Computed values

Si(100)-(2×1):H with one H on each dimer atom, etch step (*Si)2SiF2 + HF(g) + NH3(g) → (*Si)SiF3 + *SiH + NH3(g) (HF breaking the Si-Si back bond, with NH3 as the proton's relay; once the site has reacted with 1 HF), 1.18 nm² cell by transition-state theory on HSE06-D3(BJ)//r2SCAN+rVV10 (remark: r2SCAN+rVV10 missed its lab check on barriers) => log10 of the rate constant of crossing the barrier in s⁻¹ (from the adsorbed state, 25 °C) 1.9, log10 of the rate constant of crossing the barrier in s⁻¹ (from the adsorbed state, 250 °C) 6.1, log10 of the rate constant of crossing the barrier in s⁻¹ (from the adsorbed state, 600 °C) 8.4